compound & system & method & remark & quadrupole coupling C_Q of ¹⁷O [MHz] \\
\hline
amorphous InGaZnO4 & O atom (bonded to 1 In, 1 Ga and 1 Zn; 3.72 Å from the defect) at interstitial H (charge -1; as a hydroxyl; nearest metals Ga at 2.4 Å, In at 2.6 Å, Ga at 2.7 Å, Zn at 2.8 Å and In at 3.3 Å) & LAK on r2SCAN geometries & such values missed their lab check; a learned potential made the glass; it may ionize in a larger cell; metals trap two of the electrons, and in HSE06 such forms are almost never as stable as charge +1 & 4.70 \\